gallium mononitride (GaN), P–B defect pair (P_{N}–B_{Ga}), charge +1, spin 1/2, about Cs symmetry, nucleus: Ga with 4 N at 1.93 to 2.00 Å, 4.37 Å from the atom with the most spin, mean of 2 alike
functional: PBEsol on HSE06 geometries
remark: this charge is never the stable one
nuclear quadrupole coupling constant (NQCC) of gallium-69: 10.8 MHz
Voronoi spin population of the atom: 0.003 electrons